DFT results

r2SCAN meta-GGA predicts that tetragonal ZrW4Al [P4/nmm] has a bulk elastic modulus of 201 GPa.
r2SCAN+rVV10 predicts that monoclinic Si4B2O11 [C2/m] has an elastic shear modulus of 13 GPa and an elastic modulus (E) of 35 GPa.
r2SCAN meta-GGA predicts that tetragonal BeTeO4 [I-4] (ISPIN = 1) has a mean atomic volume of 14.8 Å3/atom.
HSEsol gives orthorhombic MgAl2P2S [Pmn21] a magnetic moment of 0.00 Bohr magnetons per atom.
HSE06 hybrid DFT gives orthorhombic Bi2ZrO5 [Pnma] a magnetic moment of 0.00 Bohr magnetons per atom.
r2SCAN meta-GGA predicts that cubic CsMnN2 [Fd-3m] has an elastic shear modulus of 55 GPa and an elastic modulus (E) of 144 GPa.
r2SCAN meta-GGA gives Zr8O2N7 [P3m1] a density of 6.86 g/cc, an atomisation energy per atom of 7.18 eV per atom and a total DOS at the Fermi energy of 0.298 per eV per atom.
r2SCAN meta-GGA gives rhombohedral LaZrAs2 [R-3m] a bulk elastic modulus of 95 GPa.
DD-r2SCANH with spin-orbit coupling predicts that triclinic Al15Ti8IrO40 [P1] has a calculated energy band gap of 3.61 eV.
r2SCAN+rVV10 predicts that triclinic Rb7LiHf22Te48 [P1] has a density of 6.67 g/cc, an energy relative to competing phases of 24 meV per atom and an atomisation energy per atom of 4.54 eV per atom.
r2SCAN meta-GGA gives tetragonal TiTaFe4Al2 [P4/mmm] an elastic shear modulus of 130 GPa and an elastic modulus (E) of 326 GPa.
HSE06 hybrid DFT predicts that rhombohedral Ba4Ce3HfO12 [R-3c] has a heat of formation of -3.25 eV per atom.
r2SCAN+U predicts that monoclinic Cu2Ti5O12 [P21/c] has a density of 4.72 g/cc and an energy relative to competing phases of 49 meV per atom.
an optimally tuned hybrid with spin-orbit coupling gives NaCa3AlAs2Se2 [P21/c] a calculated energy band gap of 2.63 eV.
r2SCAN meta-GGA predicts that a (10-11) slab of rhombohedral Eu2Pd6Si [R-3m] has an E_vac − EF of 3.82 eV.
DFT (PBEsol) predicts that LaNi4 [R-3m] has a heat of formation of -0.26 eV per atom.
r2SCAN meta-GGA predicts that a (11-1) slab of monoclinic BeSnAsP [Cc] (remark: may be polar) has a γ_surf of 1.03 J m⁻².
r2SCAN+rVV10 predicts that orthorhombic HfCoP [Pnma] has a density of 11.18 g/cc, an energy relative to competing phases of -98 meV per atom, an atomisation energy per atom of 6.20 eV per atom and a total DOS at the Fermi energy of 0.10 per eV per atom.
r2SCAN meta-GGA predicts that monoclinic Ca3MgBi2I2 [Cc] has a density of 4.80 g/cc, an energy relative to competing phases of 67 meV per atom and an atomisation energy per atom of 3.08 eV per atom.
DFT (PBEsol) gives tetragonal Na8Ag3Cd [P422] a bulk elastic modulus of 19 GPa.
r2SCAN meta-GGA gives orthorhombic CuI [Pnma] a density of 5.89 g/cc, an energy relative to competing phases of 30 meV per atom and an atomisation energy per atom of 2.76 eV per atom. Measurements on CuI (F-43m) find a cohesive energy of 2.65 eV per atom. Measurements on CuI (marshite, F-43m) find a density of 5.6 g/cm³ (given as specific gravity).
r2SCAN+rVV10 predicts that Rb2Ge2S5 [C2/c] has a bulk elastic modulus of 17 GPa.
r2SCAN meta-GGA gives orthorhombic SrLaAl2O5F [Cmcm] a density of 5.72 g/cc, an energy relative to competing phases of 75 meV per atom and an atomisation energy per atom of 6.34 eV per atom.
an optimally tuned hybrid (PBE-based, with a spin-orbit correction) gives BaBi2O6 [P-31m] a calculated Eg,dir − Eg,fund (OT hybrid functional) of 0.03 eV.
r2SCAN meta-GGA predicts that NbBO4 [I41/amd] has a heat of formation of -2.80 eV per atom.
r2SCAN+rVV10 predicts that a (100) slab of cubic Cs3BiSe3 [P213] has a γ_surf of 0.24 J m⁻².
r2SCAN meta-GGA gives Sc6IrO12 [R-3] a heat of formation of -3.19 eV per atom.
r2SCAN meta-GGA predicts that hexagonal RaGa4O7 [P63/m] has a mean atomic volume of 13.0 Å3/atom.
a constant relaxation time in r2SCAN with spin-orbit coupling predicts that tetragonal LiTl5Ag4S10 [I-4] (temperature: 300) has an intrinsic (undoped) thermoelectric power at 300 K of -183 μV/K.
HSE06 hybrid DFT gives monoclinic CaPbSiO5 [C2/c] a calculated direct band gap of 3.50 eV.
r2SCAN+rVV10, against HSE06's band edges gives a S-on-Cl substitution in triclinic RbKPbSnBr2Cl4 [P-1] a depth of the impurity acceptor level above the top of the valence band of 0.48 eV and a distance of the deepest charge transition level from the closer band edge of 0.48 eV.
HSE06 hybrid DFT gives trigonal Sr9O6N2 [P-31m] a calculated direct band gap of 1.30 eV, a calculated electronic band gap Eg with SOC included of 1.05 eV, a density of 4.66 g/cc and an energy relative to competing phases of 61 meV per atom.